Computed values

At the HSE06 level, a vacancy of Mo beside O on Se's site in free-standing monolayer 2H-MoSe2 (remark: a lower bound, as the guest's own compounds aren't counted; not checked against measurements) shows a formation energy when neutral (Mo-rich, with O from O2 gas) of 3.96 eV and a formation energy when neutral (Se-rich, with O from O2 gas) of 2.81 eV.